Q: What does r2SCAN give for the orthorhombic ZrTiCo (001) surface in Pnma (spin polarization neglected)?
A: The surface energy is 2.05 J/m2.

Task: estimate the r2SCAN result for the monoclinic LiTi3O6 (421) surface in C2/c.
Answer: surface energy 0.88 J/m2